Simulation summary

We ran PBEsol on SrTi2N3 (No. 71) and found that its compression modulus is 179 GPa.
When Ge6S2Se3Te (No. 10) is calculated with MACE-MPA-0 (machine-learned potential), the compression modulus is 61 GPa.
We ran PET-OMat-S (machine-learned potential) on HfTaRh2 (No. 2) and found that its compression modulus is 196 GPa.
When K2AlH5 (P4/mmm) is calculated with LDA, the compression modulus is 25 GPa.
When CaZrPt2Sn (No. 119) is calculated with HSE06, the compression modulus is 114 GPa.
We ran PET-OMat-S+D3(BJ) (machine-learned potential) on OsBiSb (No. 31) and found that its compression modulus is 125 GPa.
We ran PET-OMat-S (machine-learned potential) on MgBe2Se3 (No. 9) and found that its compression modulus is 61 GPa.
When Na2Ca2AsP (No. 115) is calculated with PET-OMat-S (machine-learned potential), the compression modulus is 34 GPa.